Calculated properties

compound & system & theory & remark & result \\
\hline
transfer of one acetylacetonate ligand from adsorbed Rh(acac)3 to the Rh(211) surface to leave adsorbed Rh(acac)2 & acac: acetylacetonate & harmonic transition-state theory on r²SCAN+rVV10//rev-vdW-DF2 & the same calculation in rev-vdW-DF2 missed its lab check on barriers; DFT didn't follow the whole path; the slab's lower magnetic state isn't used & lg(k$_{fwd}$/s⁻¹) at 200 °C 3.7; lg(k$_{fwd}$/s⁻¹) at 300 °C 5.1; lg(k$_{fwd}$/s⁻¹) at 400 °C 6.2; log10 of the reverse rate constant in s⁻¹ at 300 °C, per site at unit coverages -20.0; log10 of the reaction probability per gas-surface collision at 300 °C 0.0 \\
gaseous TiHF2 & name: difluorohydridotitanium & ωB97M-V without VV10//ωB97X-D3(BJ) & not checked against measurements & mean static electronic polarizability volume α′ 5.64 Å3 \\